{"compound": "MnCo2Sn", "space_group": "Fm-3m", "system": "Ge substituting for Co, 12.5% Ge", "method": "r2SCAN", "density of states N(E) averaged over approximately E_F ± 0.4 eV [states/eV per atom]": 0.349, "spin polarization near the Fermi level [%]": 6.65, "net μ_spin per cell [Bohr magnetons]": 22.69, "maximum spin magnetic moment on a single atom [Bohr magnetons]": 3.658}
{"compound": "zirconium molybdenum nitride ZrMoN₂", "space_group": "P6̄m2", "method": "HSE06", "density of states N(E) averaged over approximately E_F ± 0.4 eV [states/eV per atom]": 0.293}
{"compound": "intermetallic Ta₂Mo₃", "space_group": "R3̄m", "method": "HSE06", "density of states N(E) averaged over approximately E_F ± 0.4 eV [states/eV per atom]": 0.398}
{"compound": "copper germanide Cu₅Ge", "space_group": "Cmmm", "system": "neutral Cu-on-Ge antisite, cell size N_atoms = 36", "method": "rVV10", "density of states N(E) averaged over approximately E_F ± 0.4 eV [states/eV per atom]": 0.319}
{"compound": "Sr3Cr2O8", "space_group": "R-3m", "system": "neutral O vacancy (5-fold site), 26-atom cell", "method": "PBEsol", "density of states N(E) averaged over approximately E_F ± 0.4 eV [states/eV per atom]": 0.306, "spin polarization near the Fermi level [%]": 98.72, "net μ_spin per cell [Bohr magnetons]": 6, "maximum spin magnetic moment on a single atom [Bohr magnetons]": 1.510}
{"compound": "GeIr₄Si₃Y₂", "space_group": "P4̄m2", "system": "neutral Ir vacancy (site 2 of 3), cell size N_atoms = 30", "method": "HSE03", "density of states N(E) averaged over approximately E_F ± 0.4 eV [states/eV per atom]": 0.419}
{"compound": "SrRhNiGa2", "space_group": "I-4m2", "system": "Co substituting for Rh, 1 in 5", "method": "r2SCAN", "density of states N(E) averaged over approximately E_F ± 0.4 eV [states/eV per atom]": 0.458}
{"compound": "tantalum tungsten molybdenum phosphide Ta₂W₂Mo₃P₇", "space_group": "P3m1", "system": "Hf-on-W substitution (site 1 of 2), 1 of 8 replaced", "method": "AM05", "density of states N(E) averaged over approximately E_F ± 0.4 eV [states/eV per atom]": 0.351}
{"compound": "Bi2Te3-type In₂Te₃", "system": "Ta-on-In substitution, x_Ta = 7.14%", "method": "SCAN", "density of states N(E) averaged over approximately E_F ± 0.4 eV [states/eV per atom]": 0.247}
{"compound": "TiSn3S8", "space_group": "C2/m", "system": "In substituting for Sn (site 1 of 2), 1 in 6", "method": "rVV10", "remark": "doubtful: it relaxed to a cell whose proportions differ from the given one's by over 8%", "density of states N(E) averaged over approximately E_F ± 0.4 eV [states/eV per atom]": 0.325}
{"compound": "RhPdCu6", "space_group": "P4/mmm", "system": "neutral Rh-on-Pd antisite, 32-atom cell", "method": "r2SCAN+SOC", "density of states N(E) averaged over approximately E_F ± 0.4 eV [states/eV per atom]": 0.692}
{"compound": "AgCu₄Ga₂LiS₈", "space_group": "Amm2", "method": "r2SCAN", "density of states N(E) averaged over approximately E_F ± 0.4 eV [states/eV per atom]": 0.619}
{"compound": "intermetallic HfNi₆Zn", "space_group": "P6̄m2", "method": "r2SCAN", "density of states N(E) averaged over approximately E_F ± 0.4 eV [states/eV per atom]": 0.827, "spin polarization near the Fermi level [%]": -31.74, "G_Hill [GPa]": 59.48, "Young's modulus (Voigt–Reuss–Hill average) [GPa]": 161.6, "elastic stiffness c11 [GPa]": 265.9, "elastic stiffness c12 [GPa]": 159.4}
{"compound": "palladium tin selenide Pd₅SnSe", "space_group": "P4/mmm", "method": "SG4", "density of states N(E) averaged over approximately E_F ± 0.4 eV [states/eV per atom]": 0.584}
{"compound": "CGaNb₂ MAX phase", "space_group": "P6₃/mmc", "system": "Si-on-Ga substitution, 1 of 8 replaced", "method": "LDA", "density of states N(E) averaged over approximately E_F ± 0.4 eV [states/eV per atom]": 0.417}
{"compound": "CGe₁₀Si₅", "space_group": "P1", "method": "HSEsol", "density of states N(E) averaged over approximately E_F ± 0.4 eV [states/eV per atom]": 0.031}